Simulation summary

Sb3AlPAs3 (Pm) / PET-OMAD-S (machine-learned potential) / lowest optical phonon at the zone centre (negative if imaginary) 47.93 cm⁻¹
GeSb2SeTe3, atomically thin sheet, biaxially strained in plane by +2% / PET-OMAD-S (machine-learned potential) / lowest optical phonon at the zone centre (negative if imaginary) 32.76 cm⁻¹
lanthanum yttrium oxide (P3m1), uniaxially strained by +3% along [11-20], zero transverse strain / DFT (PBEsol) / lowest optical phonon at the zone centre (negative if imaginary) 115.0 cm⁻¹ / mean electronic relative permittivity 4.693 / long-wavelength refractive index (mean over directions) 2.166
vanadium disulfide, atomically thin sheet, uniaxial strain εyy = +0.75%, y in-plane and ⊥ shortest lattice vector / SevenNet-0 (machine-learned potential) / lowest optical phonon at the zone centre (negative if imaginary) 88.63 cm⁻¹
RbO4Cl (F-43m) / DFT (PBE) / lowest optical phonon at the zone centre (negative if imaginary) -54.89 cm⁻¹
wurtzite InSb (P63mc) / PBE+D3 / lowest optical phonon at the zone centre (negative if imaginary) 22.47 cm⁻¹
Hg2Nb2O7 (Fd-3m), +0.5% biaxial strain in the (001) plane / MACE-MPA-0 (machine-learned potential) / lowest optical phonon at the zone centre (negative if imaginary) -141.4 cm⁻¹
TaAu7 (Im-3m) / DFT (PBE) / lowest optical phonon at the zone centre (negative if imaginary) -48.05 cm⁻¹
Ga3AlN3P (P3m1) / PET-MAD-S 1.6 (machine-learned potential) / lowest optical phonon at the zone centre (negative if imaginary) 49.72 cm⁻¹
NbV3O8 (C222) / SevenNet-l3i5 (machine-learned potential) / lowest optical phonon at the zone centre (negative if imaginary) -370.6 cm⁻¹
Ba3CaAs2O (P4/mmm) / MACE-MPA-0 (machine-learned potential) / lowest optical phonon at the zone centre (negative if imaginary) -103.5 cm⁻¹
Zn2BiBr (P3m1) / PBE+D3(BJ) / lowest optical phonon at the zone centre (negative if imaginary) 15.79 cm⁻¹
Zr3Ni3Sb4 (I-43d), at p = 5 GPa / DFT (PBEsol) / lowest optical phonon at the zone centre (negative if imaginary) 93.77 cm⁻¹
ordered W0.5Mo0.5 (Cmmm), +1.5% (010) biaxial strain, out-of-plane dimension fixed / EAM (force field) / lowest optical phonon at the zone centre (negative if imaginary) 141.3 cm⁻¹
BaFCl (F-43m), with the lattice vectors of SrFCl / DFT-LDA / lowest optical phonon at the zone centre (negative if imaginary) 181.7 cm⁻¹
TiTa (Cmmm), ε_biax = +1% in the (001) plane / DFT (PBEsol) / lowest optical phonon at the zone centre (negative if imaginary) -47.89 cm⁻¹